Calculated properties

DFT (r2SCAN) predicts that In1 Si1 Y1 (space group Cmcm) has a modulus of rigidity of 22.8 GPa, a Young's modulus of 61.9 GPa, a Poisson's coefficient ν of 0.35, a crystal density of 5.64 g cm⁻³, a B of 69.8 GPa and an A^U of 3.8.
r2SCAN+rVV10 gives Cl1 H2 Ho1 O2 (space group P21/m) a modulus of rigidity of 32.2 GPa, a Young's modulus of 82.2 GPa, a Poisson's coefficient ν of 0.28, a crystal density of 5.67 g cm⁻³, a B of 53.5 GPa and an A^U of 3.7.
DFT (r2SCAN) predicts that B2 K3 O6 Y1 (space group Pnnm) has a modulus of rigidity of 20.6 GPa, a Young's modulus of 56.9 GPa, a Poisson's coefficient ν of 0.38, a crystal density of 3.05 g cm⁻³, a B of 67.3 GPa and an A^U of 16.
DFT (r2SCAN) gives InHfSbO6 (space group P-31c) a modulus of rigidity of 78.3 GPa, a Young's modulus of 203 GPa, a Poisson's coefficient ν of 0.30, a crystal density of 7.62 g cm⁻³, a B of 162 GPa and an A^U of 0.25.
r2SCAN+rVV10 predicts that Bi2 La1 Mg2 (space group P-3m1) has a modulus of rigidity of 21.2 GPa, a Young's modulus of 55.4 GPa, a Poisson's coefficient ν of 0.31, a crystal density of 6.60 g cm⁻³, a B of 47.4 GPa and an A^U of 1.0.
DFT (r2SCAN) predicts that Ca2 Mo1 O6 Zn1 (space group P21/c) has a modulus of rigidity of 67.7 GPa, a Young's modulus of 177 GPa, a Poisson's coefficient ν of 0.31, a crystal density of 4.84 g cm⁻³, a B of 155 GPa and an A^U of 0.26.
DFT (r2SCAN) gives In1 Mg1 Rh2 (space group Fm-3m) a modulus of rigidity of 79.7 GPa, a Young's modulus of 204 GPa, a Poisson's coefficient ν of 0.28, a crystal density of 9.20 g cm⁻³, a B of 155 GPa and an A^U of 0.26.
DFT (r2SCAN) gives Mo1 Pt1 Si1 (space group Pnma) a modulus of rigidity of 97.5 GPa, a Young's modulus of 259 GPa, a Poisson's coefficient ν of 0.33, a crystal density of 12.2 g cm⁻³, a B of 247 GPa and an A^U of 0.34.
r2SCAN+rVV10 gives LaBi3 (space group Pm-3m) a modulus of rigidity of 14.3 GPa, a Young's modulus of 39.8 GPa, a Poisson's coefficient ν of 0.39, a crystal density of 10.3 g cm⁻³, a B of 58.9 GPa and an A^U of 2.9.
r2SCAN+rVV10 predicts that C14H20CoSi2 (space group P21) has a modulus of rigidity of 5.9 GPa, a Young's modulus of 15.0 GPa, a Poisson's coefficient ν of 0.26, a crystal density of 1.45 g cm⁻³, a B of 10.5 GPa and an A^U of 0.70.
DFT (r2SCAN) gives Co2 Hf3 Zr2 (space group C2/m) a modulus of rigidity of 48.7 GPa, a Young's modulus of 128 GPa, a Poisson's coefficient ν of 0.32, a crystal density of 10.4 g cm⁻³, a B of 116 GPa and an A^U of 0.12.
r2SCAN+rVV10 predicts that Sb4 Sr3 (space group Fdd2) has a modulus of rigidity of 19.6 GPa, a Young's modulus of 49.3 GPa, a Poisson's coefficient ν of 0.26, a crystal density of 5.15 g cm⁻³, a B of 34.2 GPa and an A^U of 0.16.